Compound	System	Method	Remark	Distance from N to the nearest host atom [Å]	Coordination number of N
additional N atom in a-Ti35Al15N50	averaged over supercells, rate-determining saddle of the easiest path percolating through the periodic cell	r²SCAN	a learned potential made the glass	1.85	3.7